{"compound": "C49 TiSi2", "method": "rev-vdW-DF2", "E_f [eV per atom]": -0.53, "expt.": "TiSi2 (orthorhombic, Fddd): formation enthalpy -0.62 eV/atom"}
{"compound": "Zr3SiO8", "space_group": "I-42m", "method": "GGA-PBEsol", "E_f [eV per atom]": -3.34}
{"compound": "Mg2Cd3STe4", "space_group": "R3m", "method": "PET-OMAD-S (machine-learned potential)", "E_f [eV per atom]": -0.62}
{"compound": "Ti2CoRuPt2Al2", "space_group": "C222", "method": "GGA-PBEsol", "E_f [eV per atom]": -0.84}
{"compound": "W2Nb2GeSi7", "space_group": "P4mm", "method": "HSE", "E_f [eV per atom]": -0.39}
{"compound": "Na2BaS2", "space_group": "P-3m1", "method": "WC", "E_f [eV per atom]": -1.63}
{"compound": "Re3S5Te", "space_group": "Cm", "method": "optB86b-vdW", "remark": "doubtful: it includes the strain energy of another functional's geometry", "E_f [eV per atom]": -0.36}
{"compound": "Cd2Be2STe3", "space_group": "P3m1", "method": "r²SCAN", "E_f [eV per atom]": -0.42}
{"compound": "Zr2Nb2CN", "space_group": "P3m1", "method": "PET-MAD-S 1.6 (machine-learned potential)", "E_f [eV per atom]": -0.88}
{"compound": "Pb2Cl5F", "space_group": "I4mm", "method": "GGA-PBEsol", "E_f [eV per atom]": -1.01}
{"compound": "YSc3Al4Si4", "space_group": "Cm", "method": "SevenNet-0 (machine-learned potential)", "E_f [eV per atom]": -0.61}
{"compound": "Cd2GeO4", "space_group": "I-42m", "method": "MACE-MPA-0 (machine-learned potential)", "E_f [eV per atom]": -1.50}
{"compound": "Ba4SiGeS4Se4", "space_group": "Pm", "method": "vdW-DF2", "E_f [eV per atom]": -1.63}
{"compound": "Cs4TlI3Cl2", "space_group": "P1", "method": "PET-OMat-S (machine-learned potential)", "E_f [eV per atom]": -1.65}
{"compound": "AsP3", "space_group": "P-3m1", "method": "rVV10", "E_f [eV per atom]": 0.05}
{"compound": "LaGe2", "space_group": "R-3m", "method": "SCAN", "E_f [eV per atom]": -0.63}
{"compound": "PdGaSn", "space_group": "F-43m", "method": "HSE", "E_f [eV per atom]": -0.50}
{"compound": "FrKCl2", "space_group": "R-3m", "method": "r²SCAN", "E_f [eV per atom]": -2.18}
{"compound": "Hf2InGa", "space_group": "P4/mmm", "method": "GGA-PBEsol", "E_f [eV per atom]": -0.35}
{"compound": "KMg2Cd2As3", "space_group": "R-3m", "method": "GGA-PBEsol", "E_f [eV per atom]": -0.44}
{"compound": "Ba3As2Bi", "space_group": "P-62m", "method": "r2SCAN+D3(BJ)", "E_f [eV per atom]": -1.20}
{"compound": "BaCaZn", "space_group": "P4/mmm", "method": "r²SCAN", "E_f [eV per atom]": -0.12}
{"compound": "BaCa8As6", "space_group": "R-3", "method": "DFT-LDA", "remark": "doubtful: it includes the strain energy of another functional's geometry", "E_f [eV per atom]": -1.19}
{"compound": "Ba3LaY3O9", "space_group": "R3", "method": "GGA-PBEsol", "E_f [eV per atom]": -3.22}